Simulation summary

| compound | space group | theory | remark | result |
|---|---|---|---|---|
| R-3m PtTe(0001) on R-3c Ga2O3(0001) | - | r2SCAN+rVV10 with HSE06 band edges | this method failed a lab check: a barrier's change between two metals on one substrate | Schottky barrier to the conduction band 2.10 eV; Schottky barrier to the valence band 2.54 eV |
| cubic Fe (110) deposited on cubic CdTe (110), fit 2 | - | r2SCAN+rVV10 | - | shortest interatomic distance across the interface 2.55 Å; interface dipole (ID) 0.973 eV |
| cubic Ge (100) deposited on cubic Si (100), fit 2 | - | r2SCAN+rVV10 | - | shortest interatomic distance across the interface 2.38 Å; interface dipole (ID) -0.189 eV |
| cubic InP (111)A with a hexagonal Li3P (0001) overlayer, fit 2 | - | r2SCAN+rVV10 with HSE06 band edges | - | ΔE_v (film relative to the substrate) 0.225 eV; ΔE_c (film relative to the substrate) 0.129 eV |
| trigonal CaCd2P2 (10-11) deposited on tetragonal AgAlSe2 (110) | - | r2SCAN+rVV10 | - | interface separation energy 0.587 J/m²; shortest interatomic distance across the interface 2.41 Å; interface dipole (ID) -1.41 eV |
| P-3m1 Rb2PtC2(10-10) on P21/m ZrSe3(001) | - | r2SCAN+rVV10 | - | interface separation energy 0.554 J/m²; shortest interatomic distance across the interface 3.39 Å; interface dipole (ID) -3.46 eV |
| cubic Cs2PbCl6 (100) deposited on orthorhombic BiVO4 (010) | - | r2SCAN+rVV10 | - | interface separation energy 0.224 J/m²; shortest interatomic distance across the interface 3.05 Å; interface dipole (ID) -0.821 eV |
| fcc Au (110) on rhombohedral KSmS2 (0001), fit 3 | - | r2SCAN+rVV10 with HSE06 band edges | this method failed a lab check: a barrier's change between two metals on one substrate; 4f levels left out | Schottky barrier to the conduction band 2.82 eV; Schottky barrier to the valence band 0.270 eV |
| La2O2Se | P-3m1 | r2SCAN+rVV10 | - | bulk elastic modulus 101 GPa |
| TaN (10-10) [P-6m2] on trigonal Te (10-10), fit 2 | - | r2SCAN+rVV10 with HSE06 band edges | this method failed a lab check: a barrier's change between two metals on one substrate | Schottky barrier to the conduction band 0.506 eV; Schottky barrier to the valence band -0.0941 eV |
| MoSe2 monolayer contacted by W (111) | - | r2SCAN+rVV10 with HSE06 band edges | this method failed a lab check: a barrier's change between two contacts, against spectra | Schottky barrier to the conduction band 0.734 eV; Schottky barrier to the valence band 1.07 eV |
| C2/c SrGeO3(100) on P4/nmm BiOF(001), fit 2 | - | r2SCAN+rVV10 | - | interface separation energy 0.542 J/m²; shortest interatomic distance across the interface 2.37 Å; interface dipole (ID) -1.01 eV |